* 3R-tungsten(IV) sulfide, +1.5% isotropic strain within the (0001) plane: r2SCAN+D3(BJ) energy relative to the unstrained cell 7.505 meV/atom, mean in-plane stress, positive in tension 4.451 GPa
* SrBaO₄ in Cmmm, -1% isotropic strain within the (100) plane: r2SCAN+D4 energy relative to the unstrained cell 1.713 meV/atom, mean in-plane stress, positive in tension -1.859 GPa
* HfSeH2 in Pmn21, -1% uniaxial strain along [100]: PET-OMAD-S (machine-learned potential) energy relative to the unstrained cell 0.534 meV/atom, uniaxial stress, positive in tension -1.554 GPa
* Al₆PdCa in P4/mmm, -0.8% isotropic strain within the (001) plane: MACE-MPA-0 (machine-learned potential) energy relative to the unstrained cell 0.782 meV/atom, mean in-plane stress, positive in tension -0.809 GPa
* AgMgCsS₂ in Cmme, -1.5% isotropic strain within the (010) plane: r2SCAN+D3(BJ)-ATM+SOC energy relative to the unstrained cell 2.092 meV/atom, mean in-plane stress, positive in tension -0.848 GPa
* Sn₂Si₂Ge in R3m, -2.4% axial strain along [0001] at fixed cross-section: HSE06 energy relative to the unstrained cell 6.924 meV/atom, uniaxial stress, positive in tension -3.562 GPa
* alpha-diarsenic tritelluride, -4.5% axial strain along [001] at fixed cross-section: rVV10 energy relative to the unstrained cell 9.206 meV/atom, uniaxial stress, positive in tension -2.254 GPa
* Ag2AsS3 in Imm2, -4.5% biaxial strain in the (100) plane, other dimensions held: optB88-vdW energy relative to the unstrained cell 31.42 meV/atom, mean in-plane stress, positive in tension -5.212 GPa
* zirconium orthogermanate in Cmmm, -2.25% isotropic strain within the (010) plane: PBEsol energy relative to the unstrained cell 24.68 meV/atom, mean in-plane stress, positive in tension -16.48 GPa
* Ag₆Mg₄SrBa in P6/mmm, +4.5% biaxial (10-10) strain at constant perpendicular cell length: PET-OMAD-S (machine-learned potential) energy relative to the unstrained cell 28.03 meV/atom, mean in-plane stress, positive in tension 3.941 GPa
* stannite AZTS, +1.5% biaxial (001) strain at constant perpendicular cell length: PBEsol energy relative to the unstrained cell 4.065 meV/atom, mean in-plane stress, positive in tension 1.888 GPa
* Ga₂GeTe in I-42d, +3% isotropic strain within the (001) plane: PBEsol energy relative to the unstrained cell 11.37 meV/atom, mean in-plane stress, positive in tension 2.189 GPa